barylite-1O (BaBe2O7Si2), substitutional fluorine on the oxygen site, Wyckoff position 4b at (0.13, 0.73, 0.86), most favourable chemical potential limit for the defect
functional: r2SCAN with HSE06 band edges
E_form (E_F at midgap): 0.52 eV

Ga5P3Se3 (Pmm2, no. 25), phosphorus-on-selenium antisite defect, Wyckoff site 2h, x = 0.5, y = 0.34, z = 0.73, growth conditions giving the lowest defect formation energy
functional: r2SCAN with HSE06 band edges
remark: further charges may be stable
E_form (E_F at midgap): 0.45 eV

double perovskite La2O6PtZn, vacancy on the oxygen sublattice, lattice site 4e (0.35, 0.21, 0.05), growth environment where the defect forms most readily
functional: r2SCAN with HSE06 band edges
remark: further charges may be stable
E_form (E_F at midgap): 1.63 eV

Al2GeSe (I-42d, no. 122), substitutional magnesium on the aluminum site, in the growth environment that most promotes this defect
functional: r2SCAN with HSE06 band edges
E_form (E_F at midgap): 1.28 eV

AlCuSeTe (Cc, no. 9), vacancy on the copper sublattice, in the growth environment that most promotes this defect
functional: r2SCAN with HSE06 band edges
E_form (E_F at midgap): -0.27 eV

zinc-blende MgSe, substitutional oxygen on the selenium site, in the growth environment that most promotes this defect
functional: r2SCAN+rVV10 with HSE06 band edges
E_form (E_F at midgap): 1.61 eV

C12H16CaK2N12O16 (C2/m, no. 12), substitutional barium on the potassium site, Δμ from equilibrium with the host's decomposition products
functional: r2SCAN+rVV10 with HSE06 band edges
remark: further charges may be stable
E_form (E_F at midgap): 0.25 eV

O3W (P-42_1m, no. 113), lithium in an interstitial position, in the growth environment that most promotes this defect
functional: r2SCAN with HSE06 band edges
remark: The perfect crystal gains by a distortion that a defect or a carrier set off in another calculation, so it is probably unstable at 0 K, and these numbers are for the undistorted form
E_form (E_F at midgap): -1.06 eV